First-principles data

The recoil ejection of O from the surface of initially clean Ge(100)-p(2×2) (asymmetric dimers) with 1.6 O/nm² added (oxygen at a depth of 0.10 Å from the slab's highest atom, attached through 2 O–Ge bonds, recoiling perpendicularly outward, 0 K, 1.28 nm² cell) was studied in HSE06 on r2SCAN geometries (remark: the same calculation in r2SCAN missed its lab check on differences between elements' cohesive energies), where its unrelaxed binding energy of O (cost of removal as a neutral atom, all atoms fixed) equals 5.95 eV.